Calculated properties

BiAlSeCl4 [I-4]; r2SCAN+rVV10 shifted to the HSE06 gap; lowest photon energy with direct absorption coefficient α_dir ≥ 1 μm⁻¹: 3.58 eV; calculated energy difference ΔE (absorption onset minus band gap): 0.16 eV; lowest photon energy with direct absorption coefficient α_dir ≥ 10 μm⁻¹: 4.20 eV; optical absorption coefficient for vertical transitions at a wavelength of 589 nm: 0.00 per μm; ideal solar cell efficiency for a 0.5 μm thick absorber with direct absorption only: 0.9 %
ZnH₄C₄O₄ [C2/c, monoclinic]; r2SCAN shifted to the HSE06 gap; lowest photon energy with direct absorption coefficient α_dir ≥ 1 μm⁻¹: 7.00 eV; calculated energy difference ΔE (absorption onset minus band gap): 0.10 eV; lowest photon energy with direct absorption coefficient α_dir ≥ 10 μm⁻¹: 7.24 eV; optical absorption coefficient for vertical transitions at a wavelength of 589 nm: 0.00 per μm; ideal solar cell efficiency for a 0.5 μm thick absorber with direct absorption only: 0.0 %
BaPtO₃ [P6₃cm, hexagonal]; r2SCAN shifted to the HSE06 gap; lowest photon energy with direct absorption coefficient α_dir ≥ 1 μm⁻¹: 4.04 eV; calculated energy difference ΔE (absorption onset minus band gap): 0.34 eV; lowest photon energy with direct absorption coefficient α_dir ≥ 10 μm⁻¹: 4.52 eV; optical absorption coefficient for vertical transitions at a wavelength of 589 nm: 0.00 per μm; ideal solar cell efficiency for a 0.5 μm thick absorber with direct absorption only: 0.1 %
RbPaN₂ [R3̄m, rhombohedral]; r2SCAN shifted to the HSE06 gap; lowest photon energy with direct absorption coefficient α_dir ≥ 1 μm⁻¹: 3.47 eV; calculated energy difference ΔE (absorption onset minus band gap): 0.38 eV; lowest photon energy with direct absorption coefficient α_dir ≥ 10 μm⁻¹: 3.71 eV; optical absorption coefficient for vertical transitions at a wavelength of 589 nm: 0.00 per μm; ideal solar cell efficiency for a 0.5 μm thick absorber with direct absorption only: 1.5 %
KBe2PH2 [Cmcm]; r2SCAN shifted to the HSE06 gap; lowest photon energy with direct absorption coefficient α_dir ≥ 1 μm⁻¹: 4.15 eV; calculated energy difference ΔE (absorption onset minus band gap): 0.81 eV; lowest photon energy with direct absorption coefficient α_dir ≥ 10 μm⁻¹: 4.73 eV; optical absorption coefficient for vertical transitions at a wavelength of 589 nm: 0.00 per μm; ideal solar cell efficiency for a 0.5 μm thick absorber with direct absorption only: 0.0 %
Cs₂V₄O₉ [P4₂/m, tetragonal]; r2SCAN+U shifted to the HSE06 gap; lowest photon energy with direct absorption coefficient α_dir ≥ 1 μm⁻¹: 3.80 eV; calculated energy difference ΔE (absorption onset minus band gap): 0.00 eV; lowest photon energy with direct absorption coefficient α_dir ≥ 10 μm⁻¹: 4.31 eV; optical absorption coefficient for vertical transitions at a wavelength of 589 nm: 0.00 per μm; ideal solar cell efficiency for a 0.5 μm thick absorber with direct absorption only: 0.2 %
KDyGe₂O₆ [C2/c, monoclinic]; r2SCAN shifted to the HSE06 gap (remark: 4f levels left out); lowest photon energy with direct absorption coefficient α_dir ≥ 1 μm⁻¹: 5.75 eV; calculated energy difference ΔE (absorption onset minus band gap): 0.31 eV; lowest photon energy with direct absorption coefficient α_dir ≥ 10 μm⁻¹: 6.46 eV; optical absorption coefficient for vertical transitions at a wavelength of 589 nm: 0.00 per μm; ideal solar cell efficiency for a 0.5 μm thick absorber with direct absorption only: 0.0 %
Na₃Sr₂OsO₆ [C2/m, monoclinic]; r2SCAN shifted to the HSE06 gap; lowest photon energy with direct absorption coefficient α_dir ≥ 1 μm⁻¹: 3.10 eV; calculated energy difference ΔE (absorption onset minus band gap): 0.14 eV; lowest photon energy with direct absorption coefficient α_dir ≥ 10 μm⁻¹: 3.16 eV; optical absorption coefficient for vertical transitions at a wavelength of 589 nm: 0.00 per μm; ideal solar cell efficiency for a 0.5 μm thick absorber with direct absorption only: 2.0 %